DFT results

## Ni₂Mo₃O₈ (P6₃mc)
r2SCAN+U results
remark: the magnetic order is undecided
magnetic moment per atom: 0.31 μB/atom

## Sr2Nb8O11 (I4/mmm)
DFT-r2SCAN results
magnetic moment per atom: 0.00 μB/atom

## BeB₂C₂ (Pmmn)
r2SCAN+rVV10 results
magnetic moment per atom: 0.00 μB/atom

## Sn(SeO₄)₂ (P-3)
DFT-r2SCAN results
magnetic moment per atom: 0.00 μB/atom

## FeRh₄ (I4/m)
DFT-r2SCAN results
magnetic moment per atom: 0.00 μB/atom

## Cu₂HgGeSeS₃ (Cm)
r2SCANh results
magnetic moment per atom: 0.00 μB/atom

## Mg3Pd (P63cm)
DFT-r2SCAN results
magnetic moment per atom: 0.00 μB/atom

## Ag2GeSeS2 (Cc)
r2SCAN+rVV10 results
magnetic moment per atom: 0.00 μB/atom

## Cu₂SiS₃ (Cmc2₁)
DFT-HSE06 results
magnetic moment per atom: 0.00 μB/atom

## LuPSe (Pnma)
DFT-r2SCAN results
magnetic moment per atom: 0.00 μB/atom

## Sr₂₆ScO₂₇ (Fm-3m)
r2SCAN0 results
magnetic moment per atom: 0.00 μB/atom

## Cr2Rh3 (I4/mmm)
DFT-r2SCAN results
magnetic moment per atom: 0.00 μB/atom

## Ta₃W₄ (I4/mmm)
DFT-r2SCAN results
magnetic moment per atom: 0.00 μB/atom

## LiMg₁₄AlO₁₆ (Pmmm)
DFT-r2SCAN results
magnetic moment per atom: 0.00 μB/atom

## Y₄ThN₅ (I4/m)
DFT-r2SCAN results
magnetic moment per atom: 0.00 μB/atom

## weberite-type Pr₃NbO₇
DFT-r2SCAN results
remark: 4f moments left out
magnetic moment per atom: 0.00 μB/atom

## CaCu2Zn9 (I41/amd)
DFT-r2SCAN results
magnetic moment per atom: 0.00 μB/atom

## HfTi2N4 (Cmcm)
DFT-r2SCAN results
magnetic moment per atom: 0.00 μB/atom

## HoAuSeS (P3m1)
r2SCAN+rVV10 results
remark: 4f moments left out
magnetic moment per atom: 0.00 μB/atom

## stannite-type Cu₂CdSnTe₄
DFT-r2SCAN results
magnetic moment per atom: 0.00 μB/atom

## SrTiN2 (P4/nmm)
DFT-r2SCAN results
magnetic moment per atom: 0.00 μB/atom

## Mg₄Mo₂O₉ (P-3c1)
r2SCAN+rVV10 results
magnetic moment per atom: 0.00 μB/atom

## Zn₁₆TcSi₁₅O₄₈ (P1)
DFT-r2SCAN results
remark: the magnetic order is undecided
magnetic moment per atom: 0.04 μB/atom

## V₃Mn₄Al (Pmmm)
DFT-r2SCAN results
magnetic moment per atom: 0.51 μB/atom